DFT results

DFT (r2SCAN) gives TlVO3·H2O (P2_1) a total magnetic moment per atom of 0.00 μB/atom.

r²SCAN+rVV10 gives Mg2PoSe (I-42d) a total magnetic moment per atom of 0.00 μB/atom.